HSE06 gives V$_2$N (divanadium nitride) (P4$_2$/mnm) a calculated band gap of 0.00 eV.
mBEEF gives MgSbTe$_2$Br (C2/m) a calculated band gap of 1.51 eV.
HSE06 predicts that BeMg$_3$S$_2$Se$_2$ (R3m) has a calculated band gap of 3.78 eV.
PBEsol predicts that Cu$_2$NI (P$\bar{6}$m2) has a calculated band gap of 0.00 eV.
PBEsol+DMFT predicts that Fe$_2$GaC (P$\bar{6}$m2) (-3% biaxial strain in (10$\bar{1}$0), no Poisson relaxation) has a calculated band gap of 0.00 eV.
LDA gives Ti$_2$ZrSnS$_8$ (P2/m) a calculated band gap of 0.00 eV.
HSE06 gives ZnTe (zinc telluride) (P6$_4$22) a calculated band gap of 1.27 eV. Experiment gives ZnTe (phase not stated) a band gap of 2.26 eV (300 K, direct; zincblende and wurtzite not distinguished).
PBEsol predicts that Ti2Nb2NiAl7 (Imm2) has a calculated band gap of 0.00 eV.
HSE06 predicts that Cu$_2$HgSiSeTe$_3$ (Cm) (+3% isotropic strain within the (100) plane) has a calculated band gap of 0.56 eV.
r2SCAN+D3(BJ) predicts that Ta2WZrSe8 (P-6m2) has a calculated band gap of 0.00 eV.
HSE12s+SOC predicts that Hf$_2$Ni$_2$SiGe$_3$ (Amm2) has a calculated band gap of 0.00 eV.
LDA predicts that Ti$_2$In$_3$ (Fdd2) has a calculated band gap of 0.00 eV.
r²SCAN gives Zn$_2$GaPN$_4$ (I$\bar{4}$) a calculated band gap of 2.88 eV.
HSE03 gives Nb$_2$IrAl$_5$ (C2/m) a calculated band gap of 0.00 eV.
HSE06 predicts that CuInSe$_2$ (copper indium selenide) (R$\bar{3}$m) (+1.5% isotropic strain within the (0001) plane) has a calculated band gap of 0.00 eV. Experiment gives CuInSe2 (chalcopyrite, I-42d) a band gap of 1.05 eV (p-type).
r²SCAN gives Ni$_7$Ge$_2$Si$_2$ (P3m1) (3 GPa) a calculated band gap of 0.00 eV.